{"formula": "BaMg4P", "sg": "Cmmm, no. 65", "xc": "DFT-r2SCAN", "crystal density [g/cm³]": 2.84, "energy relative to competing phases [meV atom⁻¹]": 89, "cohesive energy per atom [eV/atom]": 2.47, "electronic DOS g(E_F) [per eV per atom]": 0.28}
{"formula": "YIO4", "sg": "Cmcm, no. 63", "xc": "r2SCAN+rVV10", "crystal density [g/cm³]": 5.36, "energy relative to competing phases [meV atom⁻¹]": 25, "cohesive energy per atom [eV/atom]": 4.79}
{"formula": "RbHClF", "sg": "Pmn2_1, no. 31", "xc": "DFT-r2SCAN", "crystal density [g/cm³]": 2.58, "energy relative to competing phases [meV atom⁻¹]": 0}
{"formula": "α-GeSe", "sg": "Pnma, no. 62", "experiment": "density = 5.6 g/cm³ (orthorhombic, 298 K), cohesive energy = 642 kJ/mol (heats of formation)", "xc": "r2SCAN+rVV10", "crystal density [g/cm³]": 5.32, "energy relative to competing phases [meV atom⁻¹]": 29, "cohesive energy per atom [eV/atom]": 3.59}
{"formula": "tetragonal Mo5Si3", "sg": "I4/mcm, no. 140", "experiment": "density = 8.24 g/cm³ (tetragonal)", "xc": "DFT-r2SCAN", "crystal density [g/cm³]": 8.24, "energy relative to competing phases [meV atom⁻¹]": -27, "cohesive energy per atom [eV/atom]": 5.67, "electronic DOS g(E_F) [per eV per atom]": 0.50}
{"formula": "KMgSb", "sg": "P4/nmm, no. 129", "xc": "r2SCAN+rVV10", "crystal density [g/cm³]": 3.27, "cohesive energy per atom [eV/atom]": 2.59}
{"formula": "SmAgS2", "sg": "R-3m, no. 166", "xc": "r2SCAN+rVV10", "crystal density [g/cm³]": 6.13, "energy relative to competing phases [meV atom⁻¹]": 45}
{"formula": "Ca2PdIn", "sg": "P4/mmm", "xc": "DFT-r2SCAN", "crystal density [g/cm³]": 5.04, "cohesive energy per atom [eV/atom]": 3.26, "electronic DOS g(E_F) [per eV per atom]": 0.446}
{"formula": "Cd(OH)F", "sg": "Pmn2_1, no. 31", "xc": "optB86b-vdW", "crystal density [g/cm³]": 5.30, "energy relative to competing phases [meV atom⁻¹]": 12}
{"formula": "Li5ReO6", "sg": "P3_112, no. 151", "xc": "DFT-r2SCAN", "crystal density [g/cm³]": 5.14, "energy relative to competing phases [meV atom⁻¹]": -116, "cohesive energy per atom [eV/atom]": 4.85}
{"formula": "Tl3InCl4", "sg": "Im-3m", "xc": "r2SCAN+rVV10", "crystal density [g/cm³]": 6.64, "energy relative to competing phases [meV atom⁻¹]": 25, "cohesive energy per atom [eV/atom]": 3.02}
{"formula": "β-K2SO4-type Cs2SeO4", "sg": "Pnma", "experiment": "density = 4.4528 g/cm³ (293 K)", "xc": "DFT-r2SCAN", "crystal density [g/cm³]": 4.44, "energy relative to competing phases [meV atom⁻¹]": -180, "cohesive energy per atom [eV/atom]": 3.74}